amorphous In-Ga oxide (In:Ga = 1:5), 14 non-hydroxyl O atoms (those within 4 Å of the defect) at interstitial H (charge -1; as a hydroxyl; nearest metals Ga at 2.3 Å, Ga at 2.7 Å, Ga at 2.7 Å, Ga at 2.7 Å and In at 2.8 Å)
functional: r2SCAN meta-GGA
remark: not checked against measurements; a learned potential made the glass; metals trap two of the electrons, and in HSE06 such forms are almost never as stable as charge +1; includes a lasting rearrangement of the glass; without the cell's charged background, about 0.2 eV higher per unit of positive charge
initial-state ⟨EB(defect) − EB(no defect)⟩ for the O 1s level of the same atoms: -0.02 eV

amorphous In-Ga-Zn oxide (In:Ga:Zn = 2:1:2), 13 O atoms (those within 4 Å of the defect) at an O vacancy with one H 2.2 Å away (charge -1; as H on metal; the missing O was bonded to 1 In and 3 Zn; the metals nearest to the vacant site are Zn at 1.5 Å, In at 1.9 Å, Zn at 2.4 Å, Zn at 2.5 Å and Zn at 3.7 Å)
functional: r2SCAN meta-GGA
remark: not checked against measurements; a learned potential made the glass; metals trap two of the electrons, and in HSE06 such forms are almost never as stable as charge +1; without the cell's charged background, about 0.2 eV higher per unit of positive charge
initial-state ⟨EB(defect) − EB(no defect)⟩ for the O 1s level of the same atoms: -0.02 eV

a-GaZnO (Ga:Zn = 5:1), 12 non-hydroxyl O atoms (those within 4 Å of the defect) at interstitial H (charge -1; as a hydroxyl; nearest metals Ga at 2.3 Å, Zn at 2.4 Å, Ga at 2.6 Å, Ga at 3.1 Å and Zn at 3.2 Å)
functional: r2SCAN meta-GGA
remark: not checked against measurements; a learned potential made the glass; metals trap two of the electrons; without the cell's charged background, about 0.2 eV higher per unit of positive charge
initial-state ⟨EB(defect) − EB(no defect)⟩ for the O 1s level of the same atoms: -0.02 eV

a-InGaO (In:Ga = 1:2), 15 non-hydroxyl O atoms (those within 4 Å of the defect) at interstitial H (charge +1; as a hydroxyl; nearest metals Ga at 2.5 Å, Ga at 2.6 Å, Ga at 2.8 Å, Ga at 2.9 Å and In at 3.1 Å)
functional: r2SCAN meta-GGA
remark: not checked against measurements; a learned potential made the glass; includes a lasting rearrangement of the glass; without the cell's charged background, about 0.2 eV higher per unit of positive charge
initial-state ⟨EB(defect) − EB(no defect)⟩ for the O 1s level of the same atoms: 0.14 eV

a-GaZnO (Ga:Zn = 2:1), 14 O atoms (those within 4 Å of the defect) at an O vacancy holding one H (charge +1; as H on metal; the missing O was bonded to 2 Ga and 1 Zn; nearest metals Ga at 2.1 Å, Zn at 2.4 Å, Ga at 2.5 Å, Ga at 2.6 Å and Zn at 3.2 Å)
functional: r2SCAN meta-GGA
remark: not checked against measurements; a learned potential made the glass; without the cell's charged background, about 0.2 eV higher per unit of positive charge
initial-state ⟨EB(defect) − EB(no defect)⟩ for the O 1s level of the same atoms: 0.21 eV

amorphous oxide with a metal composition of In:Ga:Zn = 3:2:1, 10 non-hydroxyl O atoms (those within 4 Å of the defect) at interstitial H (charge +1; as a hydroxyl; nearest metals In at 2.5 Å, In at 2.5 Å, In at 2.6 Å, In at 3.1 Å and Ga at 3.3 Å)
functional: r2SCAN meta-GGA
remark: not checked against measurements; a learned potential made the glass; without the cell's charged background, about 0.2 eV higher per unit of positive charge
initial-state ⟨EB(defect) − EB(no defect)⟩ for the O 1s level of the same atoms: 0.11 eV

amorphous oxide with a metal composition of In:Ga:Zn = 5:1:6, 9 O atoms (those within 4 Å of the defect) at an O vacancy holding one H (charge +1; as H on metal; the missing O was bonded to 3 In and 1 Ga; nearest metals Ga at 1.7 Å, In at 2.4 Å, In at 2.4 Å, In at 2.8 Å and Zn at 3.5 Å)
functional: r2SCAN meta-GGA
remark: not checked against measurements; a learned potential made the glass; without the cell's charged background, about 0.2 eV higher per unit of positive charge
initial-state ⟨EB(defect) − EB(no defect)⟩ for the O 1s level of the same atoms: 0.16 eV

amorphous Ga-Zn oxide (Ga:Zn = 1:2), 9 O atoms (those within 4 Å of the defect) at interstitial H (charge -1; as H on metal; nearest metals Ga at 1.6 Å, Zn at 1.7 Å, Zn at 2.8 Å, Ga at 3.1 Å and Zn at 3.4 Å)
functional: r2SCAN meta-GGA
remark: not checked against measurements; a learned potential made the glass; usually not the lowest form at this charge; includes a lasting rearrangement of the glass; without the cell's charged background, about 0.2 eV higher per unit of positive charge
initial-state ⟨EB(defect) − EB(no defect)⟩ for the O 1s level of the same atoms: -0.20 eV